Relaxed structures from a DFT study of Ti on Ga's site at the As core of the 30° Shockley partial in GaAs (F-43m)

They can include metastable forms and reference structures, such as a clean host or a free molecule. Learned potentials proposed many of the starting structures, and made any amorphous part.

The defect in the dipole's cell (As288Ga287Ti, charge +1), relaxed in r2SCAN:
576
Lattice="21.4436 -19.6645 0.9696 20.3312 19.6645 -0.8532 0 0 16.0337" pbc="T T T"
As 12.489 9.423 -0.368
Ga 28.726 10.222 -0.286
As 17.2 6.136 -0.191
As 24.155 6.122 -0.152
Ga 19.53 6.945 -0.151
Ga 26.462 6.935 -0.205
As 19.492 9.395 -0.164
As 26.429 9.387 -0.209
Ga 14.831 10.217 -0.238
Ga 21.811 10.208 -0.157
As 14.856 12.675 -0.206
As 21.918 2.849 -0.071
Ga 17.294 3.691 -0.109
Ga 24.225 3.67 -0.097
As 21.807 12.661 -0.122
Ga 17.189 13.488 -0.133
Ga 24.118 13.476 -0.15
As 24.139 15.931 -0.075
Ga 22.032 0.397 0.048
As 17.253 15.942 -0.046
Ga 19.584 16.777 -0.019
As 12.97 -0.455 0.137
Ga 15.221 0.393 0.074
Ga 26.862 -2.857 0.237
Ga 12.988 -2.925 0.291
As 31.644 -3.585 0.394
Ga 10.731 -6.307 0.472
Ga 31.621 -6.065 0.493
As 10.757 -3.894 0.479
As 8.394 -7.007 0.596
Ga 6.101 -2.903 0.72
Ga 34 -2.807 0.861
As 6.144 -0.427 0.859
Ga 3.903 0.442 0.967
As 41.226 -0.425 1.099
Ga 38.935 0.41 1.16
As 4.215 2.885 1.204
As 34.163 -0.366 1.279
Ga 6.569 3.696 1.265
As 6.627 6.15 1.365
Ga 34.49 3.745 1.506
As 34.526 6.188 1.536
Ga 8.965 6.942 1.549
As 11.391 2.833 1.629
Ga 11.32 10.259 1.614
As 32.191 2.994 1.675
As 13.677 6.124 1.686
Ga 29.911 6.994 1.672
As 29.893 9.434 1.694
As 9.591 -0.607 1.768
Ti 13.729 3.647 1.841
As 27.624 6.133 1.791
Ga 16.045 6.945 1.807
As 15.997 9.399 1.784
As 22.966 9.39 1.843
Ga 18.332 10.209 1.839
Ga 25.277 10.202 1.804
As 25.267 12.655 1.835
As 18.446 2.85 1.917
As 25.385 2.854 1.911
Ga 20.762 3.673 1.922
Ga 27.683 3.677 1.85
As 20.686 6.123 1.863
Ga 23.001 6.938 1.854
As 18.339 12.665 1.875
Ga 20.661 13.485 1.893
As 30.043 -0.409 1.955
Ga 25.524 0.402 2.01
As 20.71 15.94 1.977
Ga 23.026 16.772 1.958
As 16.29 -0.423 2.13
As 23.223 -0.421 2.05
Ga 11.788 0.389 2.082
Ga 18.59 0.399 2.076
As 18.73 -16.79 2.209
Ga 21.04 -15.958 2.176
As 21.045 -3.687 2.193
Ga 16.413 -2.882 2.223
Ga 23.358 -2.872 2.193
As 21.104 -13.503 2.251
Ga 16.497 -12.671 2.312
Ga 23.421 -12.682 2.26
As 16.502 -10.221 2.336
As 23.447 -10.227 2.289
Ga 18.81 -9.408 2.292
Ga 25.769 -9.411 2.331
As 18.79 -6.955 2.276
As 25.765 -6.955 2.306
Ga 21.101 -6.14 2.259
As 14.118 -3.707 2.31
As 28.052 -3.677 2.284
Ga 30.373 -2.821 2.32
Ga 14.157 -6.164 2.354
Ga 28.09 -6.132 2.376
Ga 9.563 -3.005 2.413
Ga 32.171 0.653 2.376
As 30.443 -10.251 2.48
Ga 11.877 -9.444 2.467
As 11.863 -7 2.497
As 32.793 -6.932 2.534
Ga 7.239 -6.199 2.615
As 7.257 -3.751 2.67
Ga 7.492 0.414 2.748
Ga 35.135 -6.149 2.756
As 35.191 -3.693 2.843
Ga 37.547 -2.89 2.937
As 2.834 -0.426 2.975
Ga 0.549 0.42 3.036
As 37.791 -0.438 3.146
Ga 35.508 0.365 3.244
As 7.789 2.829 3.255
As 35.617 2.854 3.46
Ga 10.151 3.597 3.615
As 10.154 6.078 3.585
Ga 33.38 6.986 3.561
As 12.496 9.404 3.641
Ga 31.085 3.845 3.69
As 31.051 6.26 3.68
Ga 12.48 6.933 3.708
Ga 28.739 10.222 3.719
As 28.843 2.86 3.842
As 17.197 6.124 3.833
Ga 26.47 6.947 3.8
As 19.493 9.394 3.846
As 26.435 9.398 3.798
Ga 14.829 10.221 3.779
As 14.847 12.681 3.804
As 14.962 2.819 3.866
As 21.924 2.852 3.937
Ga 17.299 3.674 3.911
Ga 24.227 3.671 3.91
As 24.163 6.124 3.855
Ga 19.525 6.941 3.861
Ga 21.814 10.211 3.851
As 21.819 12.666 3.885
Ga 17.181 13.487 3.882
Ga 24.133 13.486 3.857
As 24.183 15.946 3.93
Ga 22.07 0.401 4.046
Ga 28.915 0.379 3.98
As 17.235 15.942 3.974
Ga 19.563 16.774 3.995
As 19.775 -0.422 4.071
As 26.629 -0.422 4.059
Ga 15.077 0.36 4.122
As 22.182 -16.783 4.173
Ga 17.577 -15.965 4.231
Ga 24.508 -15.95 4.184
As 17.582 -3.695 4.224
As 24.531 -3.692 4.221
Ga 19.884 -2.875 4.19
As 12.74 -0.438 4.21
As 17.638 -13.506 4.299
As 24.579 -13.496 4.268
Ga 19.947 -12.684 4.264
Ga 26.907 -12.679 4.33
As 19.963 -10.227 4.293
As 26.946 -10.22 4.349
Ga 22.278 -9.41 4.29
As 15.328 -6.966 4.343
As 22.265 -6.956 4.272
Ga 17.632 -6.149 4.283
Ga 24.584 -6.144 4.295
Ga 12.944 -2.895 4.304
Ga 26.849 -2.865 4.253
As 13.05 -10.242 4.439
Ga 15.349 -9.416 4.352
As 29.296 -6.93 4.407
As 31.66 -3.583 4.399
Ga 29.278 -9.401 4.457
Ga 10.673 -6.146 4.489
Ga 31.627 -6.064 4.499
As 10.639 -3.662 4.504
As 8.386 -6.993 4.604
Ga 6.17 -2.903 4.722
As 6.416 -0.438 4.818
Ga 34.041 -2.845 4.854
Ga 4.088 0.416 4.937
Ga 32.257 0.649 4.861
As 41.153 -0.426 5.128
Ga 38.865 0.414 5.202
As 4.249 2.874 5.199
As 34.381 -0.433 5.275
Ga 6.592 3.684 5.263
As 6.642 6.143 5.362
Ga 34.511 3.751 5.485
As 34.534 6.191 5.545
As 32.229 2.973 5.639
Ga 8.978 6.937 5.556
Ga 11.324 10.254 5.623
As 11.38 2.781 5.708
As 13.681 6.113 5.731
Ga 29.905 7.003 5.71
As 29.89 9.44 5.715
Ga 13.713 3.651 5.832
Ga 27.674 3.682 5.829
As 27.619 6.137 5.799
Ga 16.014 6.941 5.819
As 16 9.396 5.791
Ga 18.33 10.21 5.847
Ga 25.273 10.196 5.814
As 25.259 12.646 5.85
As 30.244 -0.352 5.949
As 18.454 2.852 5.934
As 25.377 2.855 5.922
Ga 20.766 3.673 5.933
As 20.687 6.123 5.872
Ga 23.001 6.936 5.859
As 22.963 9.387 5.851
As 18.345 12.664 5.879
Ga 20.666 13.486 5.897
Ga 18.608 0.401 6.05
Ga 25.486 0.402 6.05
As 20.719 15.942 5.974
Ga 23.034 16.78 5.951
As 16.32 -0.437 6.089
As 23.196 -0.424 6.079
As 18.715 -16.788 6.221
Ga 21.029 -15.955 6.187
As 21.042 -3.688 6.21
Ga 16.417 -2.892 6.221
Ga 23.353 -2.874 6.207
As 21.098 -13.5 6.261
Ga 16.503 -12.668 6.319
Ga 23.416 -12.674 6.27
As 16.503 -10.218 6.349
As 23.447 -10.219 6.298
Ga 18.81 -9.407 6.304
Ga 25.771 -9.403 6.342
As 18.787 -6.954 6.292
As 25.773 -6.946 6.314
Ga 14.162 -6.168 6.349
Ga 21.099 -6.141 6.272
As 14.121 -3.713 6.29
As 28.075 -3.658 6.289
Ga 30.401 -2.784 6.318
Ga 11.619 0.378 6.281
Ga 11.877 -9.448 6.442
As 11.865 -7.005 6.439
Ga 28.101 -6.118 6.383
As 30.447 -10.255 6.485
As 32.791 -6.935 6.541
Ga 7.229 -6.216 6.634
Ga 9.523 -3.012 6.628
As 7.225 -3.775 6.715
Ga 35.131 -6.147 6.776
As 35.176 -3.69 6.878
As 2.872 -0.417 6.913
Ga 7.348 0.435 6.947
Ga 37.527 -2.879 6.958
Ga 0.581 0.42 6.991
As 37.707 -0.42 7.202
As 9.512 -0.617 7.258
Ga 35.412 0.443 7.334
As 7.755 2.855 7.286
As 35.6 2.9 7.481
Ga 10.139 3.61 7.623
As 10.151 6.087 7.598
Ga 33.372 6.992 7.568
Ga 31.087 3.726 7.676
As 31.07 6.179 7.678
Ga 12.483 6.939 7.703
As 12.495 9.409 7.652
Ga 28.725 10.221 7.731
As 28.815 2.884 7.841
As 17.199 6.135 7.835
Ga 26.461 6.935 7.812
As 26.428 9.386 7.808
Ga 14.83 10.219 7.783
As 14.857 12.677 7.81
Ga 29.002 0.44 7.913
As 14.951 2.85 7.858
Ga 17.264 3.687 7.905
Ga 24.224 3.67 7.922
As 24.154 6.121 7.866
Ga 19.522 6.945 7.867
As 19.492 9.396 7.854
Ga 21.81 10.208 7.86
As 21.807 12.662 7.895
Ga 17.19 13.489 7.885
Ga 24.117 13.476 7.867
As 24.138 15.931 7.941
As 26.701 -0.409 8.035
As 21.918 2.85 7.952
As 17.253 15.943 7.97
Ga 19.584 16.777 7.997
As 19.73 -0.418 8.091
Ga 15.213 0.409 8.082
Ga 22.032 0.398 8.067
As 22.192 -16.784 8.171
Ga 17.578 -15.96 8.247
Ga 24.518 -15.953 8.18
As 17.565 -3.691 8.24
As 24.541 -3.683 8.228
Ga 19.869 -2.871 8.2
As 12.969 -0.46 8.163
As 17.637 -13.502 8.311
As 24.584 -13.498 8.266
Ga 19.946 -12.682 8.275
Ga 26.914 -12.689 8.33
As 19.967 -10.226 8.303
Ga 22.281 -9.408 8.3
As 22.271 -6.953 8.281
Ga 17.62 -6.145 8.296
Ga 24.59 -6.138 8.302
Ga 12.987 -2.923 8.309
Ga 26.861 -2.857 8.254
As 13.028 -10.222 8.448
As 26.948 -10.227 8.354
Ga 15.337 -9.415 8.362
As 15.313 -6.962 8.355
As 29.293 -6.933 8.415
As 31.644 -3.586 8.409
Ga 29.278 -9.405 8.463
Ga 10.73 -6.309 8.489
Ga 31.622 -6.067 8.507
As 10.757 -3.899 8.496
As 8.393 -7.009 8.613
Ga 6.1 -2.902 8.736
Ga 34.001 -2.807 8.877
As 6.139 -0.427 8.875
Ga 3.9 0.443 8.982
As 41.226 -0.424 9.115
Ga 38.935 0.41 9.176
As 4.216 2.886 9.218
As 34.164 -0.366 9.296
Ga 6.572 3.693 9.278
As 6.631 6.149 9.38
Ga 34.49 3.746 9.523
As 34.526 6.188 9.553
Ga 8.972 6.939 9.563
Ga 11.323 10.261 9.627
As 11.422 2.809 9.689
As 32.191 2.993 9.692
As 13.689 6.136 9.73
Ga 29.91 6.994 9.689
As 29.892 9.433 9.711
As 9.58 -0.623 9.783
Ga 13.731 3.683 9.812
As 27.624 6.133 9.808
Ga 16.018 6.952 9.821
As 16.003 9.405 9.8
Ga 25.274 10.2 9.821
As 18.432 2.857 9.933
As 25.384 2.855 9.93
Ga 20.748 3.673 9.94
Ga 27.682 3.677 9.868
As 20.682 6.124 9.88
Ga 22.997 6.937 9.87
As 22.964 9.389 9.86
Ga 18.33 10.216 9.855
As 18.342 12.67 9.891
As 25.264 12.652 9.852
Ga 20.662 13.488 9.91
As 30.044 -0.41 9.971
Ga 25.523 0.402 10.028
As 20.711 15.943 9.994
Ga 23.026 16.774 9.975
As 16.278 -0.414 10.142
As 23.222 -0.42 10.069
Ga 11.761 0.395 10.093
Ga 18.577 0.408 10.092
As 18.73 -16.79 10.225
Ga 21.04 -15.958 10.191
As 21.044 -3.686 10.212
Ga 16.408 -2.87 10.241
Ga 23.357 -2.871 10.212
As 21.104 -13.503 10.267
Ga 16.497 -12.671 10.33
Ga 23.421 -12.682 10.275
As 23.447 -10.227 10.305
Ga 18.809 -9.407 10.31
Ga 25.769 -9.41 10.346
As 18.789 -6.953 10.297
As 25.766 -6.955 10.322
Ga 21.101 -6.139 10.277
As 14.116 -3.706 10.328
As 28.052 -3.677 10.3
Ga 30.374 -2.822 10.336
As 16.501 -10.221 10.354
Ga 14.156 -6.162 10.372
Ga 28.09 -6.131 10.392
Ga 9.555 -3.013 10.427
Ga 32.172 0.653 10.394
As 30.445 -10.252 10.495
Ga 11.877 -9.444 10.485
As 11.862 -7 10.514
As 32.793 -6.931 10.548
Ga 7.235 -6.204 10.632
As 7.251 -3.758 10.686
Ga 35.136 -6.147 10.772
Ga 7.491 0.414 10.761
As 35.192 -3.692 10.859
Ga 37.548 -2.889 10.954
As 2.833 -0.425 10.991
Ga 0.548 0.42 11.053
As 37.792 -0.437 11.163
Ga 35.509 0.365 11.261
As 7.786 2.83 11.269
As 35.617 2.854 11.477
Ga 10.152 3.598 11.601
As 10.156 6.08 11.599
Ga 33.38 6.987 11.578
Ga 31.086 3.845 11.707
As 31.051 6.26 11.697
Ga 12.481 6.945 11.697
As 12.493 9.414 11.658
Ga 28.738 10.221 11.736
As 17.192 6.129 11.84
Ga 26.468 6.946 11.817
As 26.434 9.398 11.815
Ga 14.827 10.226 11.789
As 14.848 12.685 11.822
As 14.924 2.856 11.861
As 28.843 2.859 11.859
Ga 17.252 3.678 11.913
Ga 24.222 3.671 11.928
As 24.161 6.124 11.872
Ga 19.517 6.942 11.875
As 19.493 9.395 11.861
Ga 21.812 10.211 11.868
As 21.819 12.667 11.902
Ga 17.181 13.49 11.898
Ga 24.133 13.486 11.874
As 24.182 15.945 11.947
Ga 28.916 0.379 11.997
As 21.916 2.853 11.954
As 17.236 15.944 11.991
Ga 19.564 16.775 12.012
As 19.768 -0.417 12.085
As 26.63 -0.422 12.075
Ga 15.051 0.411 12.112
Ga 22.064 0.402 12.063
As 22.181 -16.783 12.189
Ga 17.578 -15.965 12.248
Ga 24.505 -15.95 12.197
As 17.576 -3.686 12.242
As 24.532 -3.692 12.238
Ga 19.88 -2.87 12.207
As 12.73 -0.437 12.215
As 17.639 -13.506 12.316
As 24.578 -13.496 12.283
Ga 19.947 -12.685 12.281
Ga 26.906 -12.678 12.341
As 19.964 -10.228 12.31
Ga 22.279 -9.411 12.306
As 22.265 -6.957 12.289
Ga 17.629 -6.142 12.302
Ga 24.585 -6.144 12.311
Ga 12.939 -2.889 12.319
Ga 26.85 -2.866 12.27
As 26.946 -10.219 12.364
Ga 15.349 -9.415 12.37
As 15.327 -6.965 12.36
As 29.296 -6.928 12.422
As 31.66 -3.582 12.415
As 13.05 -10.241 12.456
Ga 29.277 -9.398 12.468
Ga 10.671 -6.145 12.506
Ga 31.627 -6.062 12.513
As 10.636 -3.663 12.519
As 8.384 -6.994 12.621
Ga 6.169 -2.905 12.738
As 6.416 -0.44 12.831
Ga 34.042 -2.845 12.87
Ga 32.258 0.649 12.877
Ga 4.088 0.416 12.953
As 41.154 -0.425 13.146
Ga 38.866 0.414 13.22
As 4.239 2.873 13.214
As 34.381 -0.433 13.292
Ga 6.578 3.685 13.26
As 6.635 6.144 13.374
Ga 34.512 3.751 13.502
As 34.535 6.191 13.561
Ga 8.967 6.946 13.552
Ga 11.319 10.266 13.629
As 11.367 2.785 13.709
As 32.229 2.973 13.655
As 13.674 6.13 13.734
Ga 29.905 7.003 13.727
As 29.891 9.441 13.732
Ga 13.687 3.675 13.798
Ga 27.674 3.682 13.845
As 27.619 6.137 13.816
Ga 16.012 6.945 13.823
As 16 9.399 13.804
Ga 25.273 10.196 13.831
As 18.438 2.855 13.933
As 25.377 2.854 13.937
Ga 20.756 3.674 13.949
As 20.685 6.124 13.885
Ga 23.001 6.936 13.875
As 22.963 9.387 13.867
Ga 18.329 10.211 13.861
As 25.259 12.647 13.867
As 18.345 12.665 13.895
Ga 20.666 13.487 13.913
As 30.245 -0.352 13.966
As 20.719 15.942 13.991
Ga 23.035 16.78 13.968
As 16.304 -0.413 14.085
As 23.195 -0.424 14.094
Ga 18.601 0.405 14.065
Ga 25.486 0.401 14.065
As 18.716 -16.788 14.238
Ga 21.03 -15.956 14.204
As 21.041 -3.688 14.224
Ga 16.409 -2.875 14.237
Ga 23.353 -2.874 14.223
As 21.099 -13.501 14.278
Ga 16.504 -12.669 14.336
Ga 23.416 -12.675 14.286
As 23.448 -10.22 14.314
Ga 18.811 -9.406 14.32
As 18.788 -6.953 14.307
As 25.774 -6.946 14.331
Ga 21.099 -6.141 14.288
As 14.119 -3.71 14.304
As 28.076 -3.658 14.305
Ga 30.402 -2.784 14.335
Ga 11.62 0.386 14.283
As 16.503 -10.219 14.366
Ga 25.772 -9.403 14.357
Ga 14.161 -6.166 14.366
Ga 28.102 -6.118 14.399
As 30.443 -10.248 14.499
Ga 11.877 -9.446 14.46
As 11.865 -7.003 14.456
As 32.789 -6.927 14.56
Ga 9.524 -3.008 14.644
Ga 7.23 -6.215 14.651
As 7.227 -3.773 14.732
Ga 35.131 -6.146 14.792
As 35.176 -3.689 14.896
As 2.873 -0.417 14.931
Ga 37.528 -2.878 14.975
Ga 0.582 0.42 15.009
Ga 7.349 0.43 14.959
As 37.708 -0.42 15.219
As 9.52 -0.61 15.275
As 7.727 2.856 15.293
Ga 35.412 0.443 15.352
As 35.601 2.9 15.498
Ga 10.088 3.631 15.581
As 10.132 6.101 15.605
Ga 33.372 6.991 15.584
Ga 31.087 3.726 15.692
As 31.071 6.179 15.695
Ga 12.457 6.96 15.68
Ga 29.002 0.439 15.93
As 14.934 2.871 15.869
As 28.815 2.883 15.857
As 19.729 -0.419 16.102
As 26.702 -0.41 16.051
As 22.191 -16.784 16.189
Ga 24.517 -15.953 16.197
As 17.564 -3.688 16.25
As 24.542 -3.684 16.244
Ga 19.87 -2.872 16.215
Ga 17.579 -15.96 16.264
As 17.638 -13.502 16.328
As 24.582 -13.499 16.283
Ga 19.947 -12.683 16.292
Ga 26.912 -12.689 16.345
As 19.968 -10.226 16.319
Ga 22.282 -9.409 16.316
As 22.271 -6.954 16.297
Ga 17.619 -6.144 16.309
Ga 24.591 -6.138 16.318
As 26.947 -10.227 16.371
Ga 15.337 -9.415 16.379
As 15.313 -6.961 16.371
As 29.292 -6.932 16.433
As 13.029 -10.222 16.464
Ga 29.276 -9.403 16.478
